Relaxed structures from a DFT study of Cd on Ga's site at the Ga core of the 90° Shockley partial in GaSb (F-43m)

They can include metastable forms and reference structures, such as a clean host or a free molecule. Learned potentials proposed many of the starting structures, and made any amorphous part.

The defect in the dipole's cell (CdGa287Sb288, charge +1), relaxed in r2SCAN:
576
Lattice="21.2393 -21.3152 0.0118 23.7565 21.3152 -0.032 0 0 17.3492" pbc="T T T"
Sb 22.109 -18.205 0.011
Ga 24.585 -17.303 0.01
Sb 16.97 -14.637 0.01
Sb 24.476 -14.648 0.007
Ga 19.479 -13.748 0.012
Ga 26.941 -13.71 0.001
Sb 11.885 -11.082 0.022
Sb 19.443 -11.086 0.009
Sb 26.913 -11.071 -0.001
Ga 21.951 -10.204 0.005
Sb 29.427 -7.569 -0.005
Sb 21.987 -7.544 0.006
Ga 24.493 -6.654 0.002
Ga 31.918 -6.709 0.016
Ga 9.31 -6.569 0.019
Ga 16.989 -6.643 0
Sb 31.967 -4.057 0.016
Sb 24.618 -3.993 0.002
Sb 9.142 -3.9 0.029
Ga 4.136 -3.098 0.019
Ga 19.661 -3.112 -0.001
Ga 27.126 -3.099 -0.006
Sb 20.01 -0.462 -0.001
Ga 1.22 0.453 0.03
Sb 22.858 3.104 -0.005
Sb 38.345 3.063 0.004
Sb 15.517 3.195 -0.002
Ga 17.992 4.04 -0.002
Ga 25.382 4.012 -0.005
Ga 40.84 4.019 -0.011
Sb 33.099 6.612 0.023
Sb 18.066 6.675 0.004
Sb 25.504 6.67 -0.003
Ga 35.628 7.535 -0.006
Ga 20.551 7.558 -0.004
Ga 28.026 7.551 0.001
Sb 13.122 10.171 -0.016
Sb 20.574 10.206 0.001
Sb 28.067 10.218 -0.001
Ga 15.609 11.034 0.025
Ga 23.062 11.107 -0.007
Ga 30.585 11.108 0.012
Sb 23.022 13.764 -0.01
Sb 30.564 13.783 -0.003
Ga 18.054 14.567 -0.015
Ga 25.516 14.659 -0.012
Sb 25.396 17.318 -0.018
Ga 20.398 18.18 -0.017
Sb 3.761 -0.439 0.091
Ga 8.549 0.508 0.065
Ga 33.073 3.916 0.069
Sb 15.583 13.673 0.066
Ga 34.465 -3.265 0.188
Ga 14.933 0.622 0.304
Sb 34.984 -0.684 0.696
Ga 12.627 0.638 1.319
Sb 37.623 -0.661 1.918
Sb 11.862 3.147 2.032
Sb 30.625 -11.104 2.146
Ga 13.215 -6.565 2.137
Sb 13.328 -3.906 2.097
Sb 31.105 -0.5 2.12
Sb 23.731 -0.443 2.148
Ga 26.281 0.461 2.091
Ga 42.506 0.472 2.138
Ga 7.01 4.076 2.132
Ga 14.29 4.116 2.13
Ga 9.411 7.581 2.102
Ga 24.112 18.194 2.149
Sb 18.38 -18.193 2.178
Ga 20.869 -17.291 2.181
Sb 20.745 -14.64 2.177
Sb 28.174 -14.605 2.155
Ga 15.656 -13.791 2.179
Ga 23.236 -13.753 2.174
Sb 15.652 -11.104 2.172
Sb 23.197 -11.098 2.17
Ga 33.126 -10.296 2.16
Ga 18.176 -10.207 2.181
Ga 25.684 -10.2 2.172
Ga 10.627 -10.139 2.191
Sb 33.114 -7.668 2.165
Sb 18.219 -7.535 2.185
Sb 25.715 -7.549 2.17
Sb 10.652 -7.438 2.177
Ga 20.745 -6.658 2.178
Ga 28.209 -6.677 2.162
Sb 5.419 -3.96 2.21
Sb 20.877 -3.994 2.182
Sb 28.307 -4.019 2.162
Ga 38.003 -3.276 2.167
Ga 30.799 -3.159 2.186
Ga 15.9 -3.082 2.182
Ga 23.4 -3.093 2.167
Ga 7.924 -3.021 2.228
Sb 16.399 -0.447 2.235
Ga 18.89 0.442 2.196
Ga 5.066 0.465 2.247
Sb 4.578 3.107 2.17
Sb 19.151 3.097 2.169
Sb 26.64 3.108 2.151
Ga 36.931 3.865 2.166
Ga 21.647 3.998 2.167
Ga 29.209 3.971 2.159
Sb 29.299 6.648 2.162
Sb 36.883 6.575 2.156
Sb 14.346 6.734 2.167
Sb 21.765 6.654 2.166
Ga 16.845 7.544 2.173
Ga 31.842 7.515 2.204
Ga 24.263 7.561 2.166
Sb 16.851 10.18 2.189
Sb 24.305 10.222 2.165
Sb 31.874 10.213 2.178
Ga 19.329 11.078 2.17
Ga 26.811 11.117 2.165
Sb 19.288 13.726 2.169
Sb 26.787 13.782 2.161
Ga 21.763 14.632 2.161
Ga 29.298 14.688 2.167
Sb 21.644 17.286 2.15
Sb 23.767 20.853 2.156
Ga 35.589 -6.821 2.274
Sb 34.287 3.012 2.29
Sb 35.56 -4.19 2.374
Sb 7.652 -0.348 2.397
Ga 33.549 0.445 2.611
Sb 12.672 -0.39 3.862
Ga 12.105 -3.004 4.244
Sb 41.22 -0.466 4.243
Ga 29.873 0.447 4.24
Ga 38.647 0.453 4.2
Ga 10.668 4.105 4.227
Sb 22.115 -18.202 4.349
Sb 16.966 -14.65 4.342
Sb 24.471 -14.652 4.343
Ga 19.477 -13.76 4.343
Ga 26.947 -13.76 4.341
Sb 19.447 -11.1 4.342
Sb 26.901 -11.116 4.336
Ga 29.385 -10.258 4.321
Ga 14.405 -10.178 4.345
Ga 21.953 -10.214 4.34
Sb 21.993 -7.556 4.338
Sb 29.383 -7.624 4.329
Sb 14.435 -7.495 4.329
Ga 31.883 -6.855 4.333
Ga 24.493 -6.655 4.336
Sb 31.884 -4.237 4.329
Sb 24.616 -3.999 4.331
Sb 9.414 -3.776 4.346
Ga 27.119 -3.109 4.327
Sb 27.386 -0.453 4.301
Ga 1.236 0.462 4.327
Sb 15.443 3.095 4.28
Sb 22.872 3.105 4.331
Sb 38.313 3.098 4.319
Sb 8.195 3.23 4.32
Ga 17.929 3.979 4.332
Ga 25.397 4.007 4.322
Ga 40.836 4.006 4.306
Sb 18.037 6.633 4.341
Sb 10.649 6.735 4.258
Sb 25.518 6.672 4.327
Ga 20.527 7.529 4.333
Ga 35.627 7.516 4.334
Ga 13.128 7.586 4.335
Ga 28.04 7.565 4.326
Sb 13.118 10.211 4.339
Sb 20.561 10.181 4.333
Sb 28.091 10.24 4.328
Ga 23.048 11.091 4.334
Ga 30.614 11.152 4.336
Sb 23.01 13.748 4.33
Sb 30.625 13.842 4.328
Ga 18.053 14.59 4.347
Ga 25.502 14.641 4.327
Sb 25.366 17.298 4.325
Ga 20.404 18.198 4.314
Ga 24.59 -17.301 4.352
Sb 11.883 -11.098 4.353
Ga 16.975 -6.619 4.361
Ga 9.394 -6.488 4.352
Sb 39.213 -4.077 4.362
Sb 17.099 -3.947 4.386
Ga 4.092 -3.115 4.362
Ga 19.655 -3.091 4.361
Sb 3.743 -0.455 4.351
Sb 19.991 -0.44 4.415
Ga 15.153 0.424 4.384
Ga 22.539 0.455 4.354
Sb 30.436 3.064 4.356
Sb 33.091 6.599 4.405
Ga 15.619 11.023 4.366
Sb 15.602 13.652 4.405
Ga 34.292 -3.292 4.54
Ga 33.055 3.902 4.464
Ga 8.773 0.658 4.665
Sb 33.803 -0.698 5.065
Ga 11.062 0.637 5.674
Sb 31.152 -0.673 6.26
Sb 37.663 -0.506 6.432
Ga 42.483 0.456 6.417
Sb 11.819 3.127 6.369
Ga 9.42 7.572 6.446
Sb 18.352 -18.206 6.512
Ga 20.848 -17.307 6.516
Sb 20.733 -14.652 6.516
Sb 28.179 -14.61 6.521
Ga 15.704 -13.751 6.516
Ga 23.227 -13.766 6.514
Sb 15.682 -11.084 6.505
Sb 23.188 -11.111 6.511
Sb 30.629 -11.106 6.488
Ga 33.117 -10.261 6.52
Ga 10.627 -10.161 6.522
Ga 18.2 -10.202 6.511
Ga 25.675 -10.216 6.502
Sb 25.699 -7.568 6.504
Sb 33.11 -7.633 6.529
Sb 10.638 -7.463 6.521
Sb 18.243 -7.541 6.509
Ga 20.764 -6.66 6.509
Ga 28.193 -6.715 6.501
Ga 13.178 -6.556 6.497
Sb 28.26 -4.071 6.501
Sb 5.427 -3.995 6.51
Sb 20.906 -4.002 6.51
Sb 13.226 -3.861 6.502
Ga 30.748 -3.275 6.478
Ga 37.958 -3.172 6.508
Ga 23.424 -3.098 6.507
Ga 7.932 -3.049 6.5
Sb 23.754 -0.45 6.512
Ga 26.261 0.479 6.492
Sb 4.585 3.118 6.507
Sb 19.129 3.088 6.505
Sb 26.62 3.122 6.501
Ga 14.304 3.996 6.463
Ga 21.639 3.986 6.496
Ga 29.17 4.008 6.495
Ga 37.034 3.992 6.525
Ga 7.033 4.069 6.515
Sb 14.33 6.646 6.484
Sb 21.759 6.647 6.501
Sb 29.282 6.672 6.505
Sb 36.947 6.661 6.502
Ga 16.817 7.518 6.51
Ga 24.262 7.547 6.496
Ga 31.819 7.55 6.541
Sb 16.843 10.16 6.531
Sb 24.303 10.208 6.499
Sb 31.862 10.233 6.515
Ga 19.326 11.053 6.503
Ga 26.809 11.099 6.497
Sb 19.298 13.699 6.5
Sb 26.778 13.762 6.493
Ga 21.762 14.64 6.496
Ga 29.285 14.658 6.49
Sb 21.646 17.299 6.49
Ga 24.116 18.205 6.492
Sb 23.789 20.868 6.462
Ga 35.597 -6.809 6.579
Sb 35.565 -4.177 6.648
Ga 15.826 -3.017 6.555
Sb 7.329 -0.431 6.6
Ga 18.68 0.446 6.576
Ga 4.849 0.457 6.551
Sb 34.516 3.063 6.635
Sb 16.078 -0.355 6.727
Ga 35.237 0.49 6.945
Sb 11.06 -0.414 8.192
Ga 30.14 0.452 8.542
Sb 14.451 -7.514 8.644
Ga 11.723 -3.008 8.556
Sb 27.556 -0.456 8.592
Sb 41.379 -0.468 8.625
Ga 38.897 0.437 8.552
Sb 30.474 3.095 8.635
Ga 10.681 4.08 8.552
Sb 10.644 6.709 8.61
Ga 13.131 7.546 8.648
Sb 22.11 -18.205 8.685
Ga 24.585 -17.306 8.682
Sb 16.973 -14.646 8.686
Sb 24.479 -14.65 8.681
Ga 19.48 -13.753 8.687
Ga 26.944 -13.713 8.673
Sb 11.882 -11.089 8.697
Sb 19.448 -11.093 8.684
Sb 26.915 -11.073 8.673
Ga 14.408 -10.193 8.671
Ga 21.955 -10.208 8.68
Ga 29.409 -10.215 8.657
Sb 29.429 -7.568 8.671
Sb 21.995 -7.549 8.681
Ga 24.499 -6.654 8.677
Ga 31.919 -6.708 8.69
Ga 9.312 -6.615 8.693
Ga 16.991 -6.648 8.676
Sb 31.968 -4.057 8.69
Sb 39.2 -4.105 8.653
Sb 17.12 -3.986 8.669
Sb 24.631 -3.994 8.676
Sb 9.216 -3.948 8.695
Ga 4.147 -3.102 8.693
Ga 19.67 -3.11 8.674
Ga 27.136 -3.098 8.668
Sb 20.013 -0.461 8.673
Ga 8.59 0.433 8.739
Ga 1.219 0.452 8.703
Ga 22.525 0.458 8.657
Sb 8.258 3.112 8.653
Sb 22.858 3.105 8.67
Sb 38.342 3.063 8.679
Sb 15.52 3.225 8.672
Ga 33.073 3.915 8.743
Ga 25.382 4.012 8.669
Ga 40.84 4.012 8.664
Ga 17.998 4.051 8.672
Sb 33.098 6.61 8.698
Sb 18.068 6.683 8.678
Sb 25.503 6.67 8.672
Ga 35.627 7.53 8.669
Ga 20.552 7.562 8.671
Ga 28.024 7.551 8.676
Sb 13.124 10.175 8.657
Sb 20.576 10.209 8.676
Sb 28.066 10.216 8.673
Ga 15.609 11.039 8.699
Ga 23.062 11.108 8.667
Ga 30.584 11.105 8.687
Sb 15.583 13.676 8.741
Sb 23.023 13.764 8.665
Sb 30.56 13.776 8.671
Ga 18.054 14.569 8.659
Ga 25.516 14.657 8.663
Sb 25.405 17.316 8.656
Ga 20.393 18.182 8.658
Sb 3.759 -0.447 8.764
Ga 34.465 -3.264 8.862
Ga 14.954 0.663 8.999
Sb 34.983 -0.683 9.371
Ga 12.661 0.654 9.995
Sb 37.622 -0.66 10.593
Sb 13.239 -3.853 10.665
Sb 11.877 3.147 10.692
Sb 28.178 -14.615 10.821
Ga 23.237 -13.753 10.845
Sb 15.657 -11.115 10.842
Sb 23.199 -11.099 10.845
Sb 30.627 -11.106 10.822
Ga 33.126 -10.295 10.834
Ga 25.686 -10.2 10.844
Sb 33.114 -7.668 10.84
Sb 25.718 -7.549 10.845
Ga 20.75 -6.661 10.848
Ga 28.212 -6.676 10.837
Ga 13.183 -6.547 10.775
Sb 20.894 -3.998 10.846
Sb 28.31 -4.019 10.84
Ga 38.001 -3.275 10.842
Ga 15.872 -3.051 10.815
Ga 23.413 -3.093 10.836
Sb 31.105 -0.499 10.795
Sb 23.735 -0.442 10.821
Ga 26.284 0.462 10.765
Ga 42.505 0.471 10.813
Sb 4.583 3.105 10.839
Sb 19.153 3.1 10.843
Sb 26.64 3.108 10.825
Ga 36.93 3.864 10.842
Ga 21.648 4 10.841
Ga 29.209 3.971 10.834
Ga 7.017 4.064 10.784
Ga 14.291 4.135 10.808
Sb 29.298 6.647 10.837
Sb 36.882 6.574 10.832
Sb 14.351 6.747 10.842
Sb 21.765 6.656 10.84
Ga 9.412 7.579 10.774
Ga 16.848 7.553 10.848
Ga 24.263 7.562 10.84
Sb 24.306 10.222 10.839
Ga 19.331 11.082 10.845
Ga 26.811 11.118 10.839
Sb 19.29 13.729 10.843
Sb 26.789 13.782 10.835
Ga 21.763 14.634 10.834
Ga 29.298 14.686 10.844
Sb 21.643 17.287 10.822
Ga 24.11 18.194 10.817
Sb 23.766 20.852 10.828
Sb 18.38 -18.195 10.853
Ga 20.868 -17.292 10.853
Sb 20.746 -14.641 10.851
Ga 15.657 -13.8 10.852
Ga 10.627 -10.153 10.87
Ga 18.18 -10.213 10.852
Sb 10.64 -7.454 10.859
Sb 18.225 -7.542 10.855
Ga 35.588 -6.821 10.949
Sb 5.454 -3.963 10.872
Ga 30.802 -3.159 10.863
Ga 7.971 -3.029 10.915
Sb 16.41 -0.431 10.911
Ga 18.904 0.445 10.874
Ga 5.065 0.46 10.912
Ga 31.841 7.513 10.88
Sb 16.854 10.186 10.862
Sb 31.871 10.209 10.854
Sb 35.559 -4.189 11.05
Sb 34.286 3.011 10.966
Sb 7.651 -0.363 11.066
Ga 33.548 0.445 11.287
Sb 12.66 -0.371 12.534
Ga 12.108 -2.992 12.895
Sb 41.22 -0.466 12.918
Ga 29.874 0.448 12.916
Ga 38.647 0.453 12.875
Ga 10.663 4.092 12.887
Sb 10.651 6.728 12.932
Sb 22.115 -18.201 13.021
Ga 24.588 -17.298 13.016
Sb 16.966 -14.651 13.018
Sb 24.471 -14.651 13.014
Ga 19.477 -13.76 13.017
Ga 26.947 -13.759 13.003
Sb 11.884 -11.096 13.033
Sb 19.447 -11.1 13.016
Sb 26.901 -11.115 13.008
Ga 29.386 -10.258 12.994
Ga 14.403 -10.168 12.996
Ga 21.954 -10.214 13.013
Sb 21.993 -7.556 13.013
Sb 29.384 -7.624 13.005
Sb 14.431 -7.482 12.967
Ga 31.883 -6.856 13.009
Ga 24.493 -6.655 13.009
Ga 16.974 -6.615 13.018
Ga 9.395 -6.486 13.039
Sb 31.884 -4.238 13.007
Sb 39.213 -4.077 13.036
Sb 24.616 -3.999 13.006
Sb 17.102 -3.945 13.01
Ga 4.096 -3.115 13.017
Ga 19.658 -3.09 13.006
Ga 27.119 -3.108 13.003
Sb 3.742 -0.455 13.016
Sb 27.386 -0.452 12.976
Ga 1.236 0.463 12.998
Ga 22.545 0.455 13.029
Sb 15.445 3.098 12.951
Sb 22.873 3.106 13.005
Sb 30.436 3.065 13.031
Sb 38.314 3.097 12.994
Sb 8.183 3.236 12.987
Ga 17.931 3.981 13.006
Ga 25.398 4.008 12.997
Ga 40.837 4.006 12.982
Sb 18.039 6.635 13.015
Sb 25.518 6.673 13.002
Ga 20.528 7.53 13.008
Ga 35.627 7.518 13.012
Ga 13.129 7.585 13.01
Ga 28.041 7.566 13.001
Sb 13.117 10.211 13.014
Sb 20.562 10.182 13.007
Sb 28.091 10.24 13.003
Ga 15.619 11.023 13.04
Ga 23.048 11.092 13.008
Ga 30.614 11.153 13.013
Sb 23.011 13.749 13.004
Sb 30.625 13.843 13.005
Ga 18.053 14.59 13.021
Ga 25.503 14.642 13
Sb 25.369 17.299 12.987
Ga 20.404 18.197 12.987
Sb 9.419 -3.773 13.052
Sb 19.999 -0.442 13.089
Ga 15.147 0.427 13.059
Ga 33.055 3.903 13.14
Sb 33.092 6.6 13.081
Sb 15.602 13.651 13.08
Ga 34.292 -3.292 13.217
Ga 8.74 0.662 13.326
Sb 33.803 -0.698 13.741
Ga 11.026 0.664 14.323
Sb 31.151 -0.673 14.936
Sb 11.829 3.141 15.042
Ga 13.202 -6.542 15.143
Sb 13.308 -3.873 15.085
Sb 37.663 -0.507 15.107
Ga 42.485 0.456 15.092
Ga 14.317 3.996 15.139
Ga 9.42 7.567 15.118
Sb 23.792 20.869 15.135
Sb 18.353 -18.205 15.187
Ga 20.85 -17.305 15.19
Sb 20.733 -14.65 15.191
Sb 28.171 -14.596 15.19
Ga 23.227 -13.765 15.186
Ga 15.702 -13.74 15.186
Sb 15.675 -11.07 15.17
Sb 23.186 -11.109 15.186
Sb 30.629 -11.108 15.162
Ga 33.118 -10.264 15.195
Ga 18.196 -10.195 15.182
Ga 25.674 -10.217 15.175
Ga 10.629 -10.142 15.202
Sb 25.697 -7.568 15.18
Sb 33.11 -7.635 15.205
Sb 18.236 -7.533 15.177
Sb 10.651 -7.44 15.205
Ga 20.758 -6.656 15.179
Ga 28.191 -6.715 15.175
Sb 28.257 -4.07 15.178
Sb 5.397 -3.991 15.175
Sb 20.891 -3.999 15.175
Ga 30.745 -3.275 15.154
Ga 37.96 -3.173 15.183
Ga 23.413 -3.099 15.177
Ga 7.892 -3.047 15.19
Ga 15.858 -3.042 15.184
Sb 23.754 -0.45 15.188
Ga 18.68 0.444 15.248
Ga 4.838 0.465 15.219
Ga 26.261 0.479 15.167
Sb 4.573 3.124 15.176
Sb 19.13 3.086 15.178
Sb 26.62 3.123 15.176
Ga 21.639 3.986 15.171
Ga 29.17 4.009 15.17
Ga 37.036 3.993 15.201
Ga 7.017 4.089 15.176
Sb 14.332 6.647 15.159
Sb 21.76 6.647 15.175
Sb 29.284 6.675 15.179
Sb 36.948 6.663 15.178
Ga 16.821 7.517 15.185
Ga 24.263 7.547 15.171
Ga 31.82 7.555 15.216
Sb 16.843 10.159 15.206
Sb 24.303 10.208 15.173
Sb 31.866 10.239 15.191
Ga 19.327 11.053 15.177
Ga 26.809 11.099 15.172
Sb 19.298 13.699 15.174
Sb 26.777 13.764 15.168
Ga 21.763 14.64 15.17
Ga 29.285 14.662 15.168
Sb 21.649 17.3 15.161
Ga 24.12 18.207 15.16
Ga 35.597 -6.811 15.254
Sb 35.566 -4.179 15.324
Sb 7.313 -0.42 15.277
Sb 34.517 3.063 15.31
Sb 16.085 -0.376 15.387
Ga 35.237 0.49 15.621
Sb 10.973 -0.315 16.841
Ga 38.898 0.436 17.227
Ga 30.139 0.452 17.217
Ga 10.685 4.072 17.23
Ga 14.409 -10.18 17.343
Ga 29.408 -10.215 17.331
Sb 14.449 -7.502 17.315
Sb 39.203 -4.107 17.328
Sb 17.116 -3.982 17.343
Cd 11.809 -2.999 17.268
Sb 27.554 -0.456 17.268
Sb 41.38 -0.469 17.299
Ga 22.522 0.457 17.332
Sb 30.474 3.095 17.31
Sb 8.231 3.167 17.328
Sb 10.639 6.707 17.285
Ga 13.13 7.54 17.324
